Formula  Symmetry  System  experiment  Functional  Remark  Mean electron mass [m_e]
cubic TiZrSr2O6  Fm-3m, No. 225  (111) biaxial strain, ε = +1%  -  PBEsol  -  0.58
GeSi2N4  Pm  -  -  PBEsol  -  0.42
orthorhombic Al3InP2As2  Pmm2, No. 25  -  -  WC  -  0.29
zinc blende InP  -  -  electron mass 0.077 m_e (conductivity)  PBE+D4  -  0.05
Pb2ZrTiO6  R3m  -  -  r²SCAN  -  1.29
trigonal GaIn3Te2S2  P3m1, No. 156  -  -  r2SCAN+D3(BJ)  -  0.15
cubic SnTi2SrO6  Fm-3m, No. 225  -  -  PBEsol  -  0.58
ScAlO3  C2/m  +1.5% biaxial strain in the (001) plane  -  LDA  -  1.39
hexagonal MoWTe4  P-6m2, No. 187  -  -  GLLB-SC  -  0.42
tetragonal TiHfPb2O6  P4mm, No. 99  -  -  PBE  doubtful  0.94
trigonal GeBi4Te7  P-3m1, No. 164  -  electron mass 0.27 m_e (298 K, conductivity mass, strongly degenerate n-type, plasma-edge reflectivity)  AM05  -  0.11
BiSb3Te6  -  sheet, +1.5% biaxial strain in its plane  -  PBE+D3(BJ)  -  0.09
monoclinic Bi3AgNa2S6  C2/m, No. 12  (001) biaxial strain, ε = +1%  -  r²SCAN  -  0.26
trigonal Ba3Si6N2O12  P-3, No. 147  [1-100] axis strained uniaxially by +2%  -  r²SCAN  -  0.51
trigonal PbSnCdCl6  P312, No. 149  -  -  PBE  -  0.38
Ba2HfPbO6  P4/mmm  +1.5% biaxial strain in the (001) plane  -  SCAN  -  0.20
tetragonal NbLaO4  P-4m2, No. 115  -  -  WC  -  0.64
tetragonal AgLi5O2S  P4/mmm, No. 123  [100] axis strained uniaxially by +0.75%  -  PBEsol  doubtful  0.74
hexagonal Al2TeSe  P63mc, No. 186  -  -  vdW-DF-C09  -  0.42
Janus SnSSe  P3m1  -0.75% biaxial strain in the (0001) plane  -  LDA  -  0.28
Na3InF6  Fm-3m  -  -  PBEsol  -  0.57
Ag2LiScF6  Fm-3m  at 6 GPa  -  PBE  -  0.47
Ti2N2O  Cmc21  -3% biaxial strain in the (100) plane  -  PBEsol  -  1.17
WSSe  P-3m1  -2% biaxial strain in the (0001) plane  -  GFN1-xTB (tight binding)  -  0.79
tetragonal WAlGaO6  P-421m, No. 113  -  -  r²SCAN  -  0.78
orthorhombic Ti2SrBaO6  Amm2, No. 38  under 6 GPa pressure  -  PBEsol  -  0.54
rhombohedral ScYB2O6  R-3, No. 148  (0001) biaxial strain, ε = +2%  -  LDA  -  1.35
monoclinic Al2CdSe2Te2  C2, No. 5  -  -  PBEsol  -  0.19
SnSiC2  P3m1  -  -  PBEsol  -  0.39
orthorhombic AsTaF8  Cmmm, No. 65  under 0.5 GPa pressure  -  optB88-vdW  doubtful: the result may have an error that comes from the set-up or the analysis  2.86
orthorhombic ZrGeO4  Pmn21, No. 31  -  -  r²SCAN  -  0.42
LaY3O6  Cm  +1.6% uniaxial strain along [001], other dimensions held  -  PBEsol  doubtful  1.10